First-principles data

1. hexagonal MnGaO$_{3}$ (P6$_{3}$/mmc), on the lattice of NiGaO3: CHGNet 0.3.0 (machine-learned potential) (remark: without LO-TO splitting) highest zone-center phonon frequency 595 cm⁻¹
2. stannite Cu$_{2}$CdSnS$_{4}$ (I$\bar{4}$2m), at 6 GPa: PET-MAD-S 1.6 (machine-learned potential) (remark: without LO-TO splitting) highest zone-center phonon frequency 372 cm⁻¹
3. rhombohedral CdB$_{2}$SiO$_{6}$ (R$\bar{3}$): GGA-PBEsol (remark: without LO-TO splitting) highest zone-center phonon frequency 1246 cm⁻¹
4. tetragonal Al$_{4}$NPAs$_{2}$ (P$\bar{4}$2m), +2% biaxial strain in the (001) plane, other dimensions held: r²SCAN (remark: without LO-TO splitting) highest zone-center phonon frequency 469 cm⁻¹
5. cubic Nb$_{3}$CrC$_{4}$ (Pm$\bar{3}$m), +1% biaxial strain in the (001) plane: PET-OMat-S (machine-learned potential) (remark: without LO-TO splitting) highest zone-center phonon frequency 578 cm⁻¹
6. monoclinic Sr$_{2}$SiF$_{8}$ (C2/m), +3% uniaxial strain along [001], other dimensions held: GGA-PBEsol (remark: without LO-TO splitting) highest zone-center phonon frequency 780 cm⁻¹
7. Hf3TaO (Pm-3m), +3% uniaxial strain along [110]: HSE06 (remark: without LO-TO splitting) highest zone-center phonon frequency 505 cm⁻¹
8. hexagonal ScPtGa (P6$_{3}$/mmc), on the lattice of TiPtGa: HSE06 (remark: without LO-TO splitting) highest zone-center phonon frequency 340 cm⁻¹
9. CaAlGa3 (I-4m2): GGA-PBEsol (remark: without LO-TO splitting) highest zone-center phonon frequency 271 cm⁻¹
10. rhombohedral SnSe$_{2}$ (R$\bar{3}$m), on the lattice of ZrSe2: rVV10 (remark: without LO-TO splitting) highest zone-center phonon frequency 232 cm⁻¹
11. trigonal ordered Sr$_{0.5}$Ba$_{0.5}$CuAs (P$\bar{3}$m1): r²SCAN (remark: without LO-TO splitting) highest zone-center phonon frequency 186 cm⁻¹
12. tetragonal Nb$_{3}$Ti$_{4}$Mo (P4/mmm): PET-OMat-S (machine-learned potential) (remark: without LO-TO splitting) highest zone-center phonon frequency 229 cm⁻¹